DFT results

| formula | system | method | remark | result |
|---|---|---|---|---|
| free pair of neutral manganese and technetium atoms | lowest electronic state found, relative to the separated-atom limit | scalar-relativistic CCSD(T) | not checked against measurements | interaction energy (0.7 Å apart) 529.7 eV; interaction energy (0.8 Å apart) 293.1 eV; interaction energy (0.9 Å apart) 168.1 eV; interaction energy (1 Å apart) 98.55 eV; interaction energy (1.1 Å apart) 57.71 eV; interaction energy (1.3 Å apart) 18.02 eV |
| free pair of neutral phosphorus and strontium atoms | lowest electronic state found, relative to the separated-atom limit | scalar-relativistic CCSD(T) | not checked against measurements | interaction energy (1.8 Å apart) 5.199 eV; interaction energy (2 Å apart) 1.923 eV; interaction energy (2.2 Å apart) 0.371 eV |
| free pair of neutral helium and rhenium atoms | lowest electronic state found, relative to the separated-atom limit | scalar-relativistic LDA | not checked against measurements; lacks spin-orbit coupling, which matters here | interaction energy (1.2 Å apart) 7.285 eV; interaction energy (1.3 Å apart) 4.657 eV; interaction energy (1.4 Å apart) 3.178 eV; interaction energy (1.5 Å apart) 2.405 eV; interaction energy (1.6 Å apart) 1.955 eV; interaction energy (1.8 Å apart) 1.076 eV |
| free pair of neutral rhodium and indium atoms | lowest electronic state found, relative to the separated-atom limit | scalar-relativistic r²SCAN | not checked against measurements | interaction energy (1.4 Å apart) 42.09 eV; interaction energy (1.5 Å apart) 26.25 eV; interaction energy (1.6 Å apart) 15.84 eV; interaction energy (1.8 Å apart) 4.624 eV; interaction energy (2 Å apart) -0.006 eV; interaction energy (2.2 Å apart) -1.837 eV |
| an isolated pair of neutral Re and Pb atoms | lowest electronic state found, relative to the separate atoms | scalar-relativistic LDA | not checked against measurements | interaction energy (1 Å apart) 350.8 eV; interaction energy (1.1 Å apart) 223.7 eV |
| free pair of neutral strontium and tin atoms | lowest electronic state found, relative to the separated-atom limit | scalar-relativistic LDA | not checked against measurements | interaction energy (2.2 Å apart) 1.849 eV; interaction energy (2.4 Å apart) 0.180 eV; interaction energy (2.6 Å apart) -0.995 eV; interaction energy (2.8 Å apart) -1.552 eV |
| free pair of neutral yttrium and tellurium atoms | lowest electronic state found, relative to the separated-atom limit | scalar-relativistic CCSD(T) | not checked against measurements; less sure, as one determinant describes the pair poorly | interaction energy (1.5 Å apart) 39.01 eV |
| an isolated pair of neutral C and In atoms | lowest electronic state found, relative to the separate atoms | scalar-relativistic PBE0 | not checked against measurements | interaction energy (0.15 Å apart) 9676.9 eV; interaction energy (0.2 Å apart) 5676.6 eV; interaction energy (0.25 Å apart) 3553.2 eV; interaction energy (0.3 Å apart) 2327.6 eV; interaction energy (0.35 Å apart) 1596.2 eV; interaction energy (0.4 Å apart) 1142.1 eV |
| an isolated pair of neutral Cl and Y atoms | lowest electronic state found, relative to the separate atoms | scalar-relativistic MP2 | not checked against measurements; less sure, as one determinant describes the pair poorly | interaction energy (1.1 Å apart) 83.60 eV |
| an isolated pair of neutral O and Fe atoms | lowest electronic state found, relative to the separate atoms | scalar-relativistic LDA | not checked against measurements | interaction energy (0.4 Å apart) 842.1 eV; interaction energy (0.45 Å apart) 593.5 eV; interaction energy (0.5 Å apart) 414.6 eV; interaction energy (0.6 Å apart) 207.8 eV; interaction energy (0.7 Å apart) 108.6 eV; interaction energy (0.8 Å apart) 58.60 eV |
| free pair of neutral phosphorus and xenon atoms | lowest electronic state found, relative to the separated-atom limit | scalar-relativistic PBE0 | not checked against measurements | interaction energy (3.25 Å apart) 0.150 eV; interaction energy (3.5 Å apart) 0.060 eV; interaction energy (3.75 Å apart) 0.020 eV |
| an isolated pair of neutral Be and Pb atoms | lowest electronic state found, relative to the separate atoms | scalar-relativistic PBE0 | not checked against measurements; lacks spin-orbit coupling, which matters here | interaction energy (0.8 Å apart) 125.5 eV; interaction energy (0.9 Å apart) 79.85 eV; interaction energy (1 Å apart) 52.17 eV; interaction energy (1.1 Å apart) 34.77 eV; interaction energy (1.2 Å apart) 23.51 eV; interaction energy (1.3 Å apart) 16.00 eV |
| free pair of neutral scandium and barium atoms | lowest electronic state found, relative to the separated-atom limit | scalar-relativistic MP2 | not checked against measurements | interaction energy (1.5 Å apart) 29.32 eV; interaction energy (1.6 Å apart) 20.33 eV; interaction energy (1.8 Å apart) 9.932 eV; interaction energy (2.6 Å apart) 1.508 eV |
| free pair of neutral iron and osmium atoms | lowest electronic state found, relative to the separated-atom limit | scalar-relativistic PBE0 | not checked against measurements | interaction energy (0.3 Å apart) 10783.6 eV; interaction energy (0.35 Å apart) 7135.8 eV; interaction energy (0.4 Å apart) 4821.8 eV; interaction energy (0.45 Å apart) 3363.1 eV; interaction energy (0.5 Å apart) 2411.9 eV; interaction energy (0.6 Å apart) 1299.6 eV |
| free pair of neutral magnesium and antimony atoms | lowest electronic state found, relative to the separated-atom limit | scalar-relativistic MP2 | not checked against measurements | interaction energy (0.2 Å apart) 10868.0 eV; interaction energy (0.25 Å apart) 6696.5 eV; interaction energy (0.3 Å apart) 4448.9 eV; interaction energy (0.35 Å apart) 3105.4 eV; interaction energy (0.45 Å apart) 1586.8 eV; interaction energy (0.5 Å apart) 1169.6 eV |
| free pair of neutral sulfur and mercury atoms | lowest electronic state found, relative to the separated-atom limit | scalar-relativistic Hartree-Fock | not checked against measurements | interaction energy (2.2 Å apart) 0.592 eV; interaction energy (2.4 Å apart) 0.164 eV |
| pair of neutral Rb atoms in vacuum | lowest electronic state found, relative to the separated-atom limit | scalar-relativistic CCSD(T) | not checked against measurements | interaction energy (1.3 Å apart) 73.44 eV; interaction energy (1.4 Å apart) 52.85 eV; interaction energy (1.5 Å apart) 38.41 eV; interaction energy (1.6 Å apart) 28.08 eV; interaction energy (1.8 Å apart) 15.09 eV; interaction energy (2 Å apart) 8.097 eV |
| an isolated pair of neutral Li and Ag atoms | lowest electronic state found, relative to the separate atoms | scalar-relativistic PBE0 | not checked against measurements | interaction energy (0.1 Å apart) 9485.7 eV; interaction energy (0.125 Å apart) 6532.9 eV; interaction energy (0.15 Å apart) 4738.9 eV; interaction energy (0.2 Å apart) 2799.0 eV; interaction energy (0.25 Å apart) 1813.2 eV; interaction energy (0.3 Å apart) 1215.9 eV |
| free pair of neutral antimony and lanthanum atoms | lowest electronic state found, relative to the separated-atom limit | scalar-relativistic CCSD(T) | not checked against measurements | interaction energy (1.8 Å apart) 16.46 eV; interaction energy (2 Å apart) 6.278 eV; interaction energy (2.2 Å apart) 1.124 eV; interaction energy (2.4 Å apart) -1.454 eV; interaction energy (2.6 Å apart) -2.490 eV |
| free pair of neutral lithium and thallium atoms | lowest electronic state found, relative to the separated-atom limit | scalar-relativistic r²SCAN | not checked against measurements | interaction energy (0.4 Å apart) 780.5 eV; interaction energy (0.45 Å apart) 564.0 eV; interaction energy (0.5 Å apart) 417.4 eV; interaction energy (0.6 Å apart) 243.3 eV |
| pair of neutral Os atoms in vacuum | lowest electronic state found, relative to the separated-atom limit | scalar-relativistic ωB97M-V | not checked against measurements; lacks spin-orbit coupling, which matters here | interaction energy (1.1 Å apart) 175.2 eV; interaction energy (1.2 Å apart) 104.8 eV; interaction energy (1.3 Å apart) 61.65 eV; interaction energy (1.4 Å apart) 35.02 eV; interaction energy (1.5 Å apart) 18.84 eV; interaction energy (1.6 Å apart) 9.147 eV |
| an isolated pair of neutral He and Ge atoms | lowest electronic state found, relative to the separate atoms | scalar-relativistic LDA | not checked against measurements | interaction energy (2.2 Å apart) -0.077 eV; interaction energy (2.4 Å apart) -0.086 eV |
| an isolated pair of neutral H and Pt atoms | lowest electronic state found, relative to the separate atoms | scalar-relativistic CCSD(T) | not checked against measurements; lacks spin-orbit coupling, which matters here | interaction energy (1 Å apart) 3.984 eV; interaction energy (1.1 Å apart) 0.334 eV; interaction energy (1.2 Å apart) -1.778 eV; interaction energy (1.3 Å apart) -2.928 eV |
| an isolated pair of neutral O and W atoms | lowest electronic state found, relative to the separate atoms | scalar-relativistic CCSD(T) | not checked against measurements; lacks spin-orbit coupling, which matters here | interaction energy (0.8 Å apart) 144.1 eV; interaction energy (0.9 Å apart) 80.17 eV; interaction energy (1 Å apart) 43.61 eV; interaction energy (1.1 Å apart) 21.74 eV; interaction energy (1.2 Å apart) 8.515 eV; interaction energy (1.3 Å apart) 0.591 eV |
| an isolated pair of neutral Si and Br atoms | lowest electronic state found, relative to the separate atoms | scalar-relativistic PBE0 | not checked against measurements | interaction energy (1.8 Å apart) -1.519 eV; interaction energy (2 Å apart) -3.419 eV |
| free pair of neutral titanium and copper atoms | lowest electronic state found, relative to the separated-atom limit | scalar-relativistic ωB97M-V | not checked against measurements | interaction energy (0.2 Å apart) 11652.7 eV; interaction energy (0.25 Å apart) 7078.8 eV; interaction energy (0.3 Å apart) 4550.8 eV; interaction energy (0.35 Å apart) 3089.1 eV; interaction energy (0.4 Å apart) 2196.1 eV; interaction energy (0.45 Å apart) 1586.4 eV |
| free pair of neutral mercury and lead atoms | lowest electronic state found, relative to the separated-atom limit | scalar-relativistic Hartree-Fock | not checked against measurements | interaction energy (0.45 Å apart) 8459.3 eV; interaction energy (0.5 Å apart) 5916.0 eV; interaction energy (0.6 Å apart) 3154.9 eV; interaction energy (0.7 Å apart) 1809.0 eV; interaction energy (0.8 Å apart) 1078.1 eV; interaction energy (0.9 Å apart) 664.6 eV |
| free pair of neutral oxygen and technetium atoms | lowest electronic state found, relative to the separated-atom limit | scalar-relativistic Hartree-Fock | not checked against measurements | interaction energy (0.45 Å apart) 943.1 eV; interaction energy (0.5 Å apart) 701.4 eV; interaction energy (0.6 Å apart) 390.2 eV; interaction energy (0.7 Å apart) 212.9 eV; interaction energy (0.8 Å apart) 116.9 eV; interaction energy (0.9 Å apart) 65.12 eV |
| free pair of neutral zirconium and lutetium atoms | lowest electronic state found, relative to the separated-atom limit | scalar-relativistic CCSD(T) | not checked against measurements | interaction energy (0.35 Å apart) 9585.8 eV; interaction energy (1.2 Å apart) 86.48 eV; interaction energy (1.3 Å apart) 55.73 eV; interaction energy (1.4 Å apart) 36.04 eV; interaction energy (1.5 Å apart) 23.01 eV; interaction energy (1.6 Å apart) 14.43 eV |
| free pair of neutral hydrogen and cesium atoms | lowest electronic state found, relative to the separated-atom limit | scalar-relativistic ωB97M-V | not checked against measurements | interaction energy (0.05 Å apart) 10209.2 eV; interaction energy (0.07 Å apart) 6371.4 eV; interaction energy (0.1 Å apart) 3698.9 eV; interaction energy (0.125 Å apart) 2567.3 eV; interaction energy (0.15 Å apart) 1885.3 eV; interaction energy (0.2 Å apart) 1134.8 eV |
| free pair of neutral ruthenium and barium atoms | lowest electronic state found, relative to the separated-atom limit | scalar-relativistic r²SCAN | not checked against measurements | interaction energy (1.4 Å apart) 37.18 eV; interaction energy (1.5 Å apart) 21.43 eV; interaction energy (1.6 Å apart) 11.43 eV; interaction energy (1.8 Å apart) 1.350 eV; interaction energy (2 Å apart) -1.912 eV; interaction energy (2.2 Å apart) -2.818 eV |
| free pair of neutral scandium and bismuth atoms | lowest electronic state found, relative to the separated-atom limit | scalar-relativistic r²SCAN | not checked against measurements; lacks spin-orbit coupling, which matters here | interaction energy (1.8 Å apart) 8.120 eV; interaction energy (2 Å apart) 2.224 eV; interaction energy (2.2 Å apart) -0.585 eV; interaction energy (2.4 Å apart) -1.657 eV |